DFT results

As26 Bi1 Ga27 in No. 216 was studied in r2SCAN meta-GGA, where its total magnetic moment per atom equals 0.00 μB/atom.
As26 Ga27 N1 in No. 216 was studied in r2SCAN meta-GGA, where its total magnetic moment per atom equals 0.00 μB/atom.
Within r2SCAN meta-GGA, S15 Te1 Zn16 in No. 217 is found to have a total magnetic moment per atom of 0.00 μB/atom.
LaRhIn2 in Cmcm was studied in r²SCAN+rVV10, where its total magnetic moment per atom equals 0.00 μB/atom.
B1 Sn1 Ti3 in No. 221 was studied in r²SCAN+rVV10, where its total magnetic moment per atom equals 0.00 μB/atom.
Within r²SCAN+rVV10, Cu2 Hf1 Zn1 in No. 225 is found to have a total magnetic moment per atom of 0.00 μB/atom.
Within r²SCAN+rVV10, Sb1 Se1 Y2 in No. 123 is found to have a total magnetic moment per atom of 0.00 μB/atom.
Within r²SCAN+rVV10, Au2 Hf1 Zn1 in No. 225 is found to have a total magnetic moment per atom of 0.00 μB/atom.
Br1 La1 Si1 in No. 164 was studied in r²SCAN+D4, where its total magnetic moment per atom equals 0.00 μB/atom.
Within r²SCAN+rVV10, Au1 Ba2 I1 O2 in No. 166 is found to have a total magnetic moment per atom of 0.00 μB/atom.
Within r2SCAN meta-GGA, CsCl-type ZrOs is found to have a total magnetic moment per atom of 0.00 μB/atom.
Within r2SCAN meta-GGA, Zn16SbS15 in I-43m is found to have a total magnetic moment per atom of 0.03 μB/atom.
Within r2SCAN meta-GGA, LaMg2Ge2 in P4/mmm is found to have a total magnetic moment per atom of 0.00 μB/atom.
Cu26 Rh1 in No. 225 was studied in r2SCAN meta-GGA, where its total magnetic moment per atom equals 0.00 μB/atom.
Cu26 Mg1 in No. 225 was studied in r2SCAN meta-GGA, where its total magnetic moment per atom equals 0.00 μB/atom.
Sc3GaO in Pm-3m was studied in r²SCAN+rVV10, where its total magnetic moment per atom equals 0.00 μB/atom.
Within r2SCAN meta-GGA, Tl2WO4 in P-3m1 is found to have a total magnetic moment per atom of 0.00 μB/atom.
As26 Ga27 Si1 in No. 216 was studied in r2SCAN meta-GGA, where its total magnetic moment per atom equals 0.00 μB/atom.
Ac1 Ga2 Mg2 in No. 123 was studied in r2SCAN meta-GGA, where its total magnetic moment per atom equals 0.00 μB/atom.
Au2 Zn1 Zr1 in No. 225 was studied in r²SCAN+rVV10, where its total magnetic moment per atom equals 0.00 μB/atom.
Within r2SCAN meta-GGA, O1 S15 Zn16 in No. 217 is found to have a total magnetic moment per atom of 0.00 μB/atom.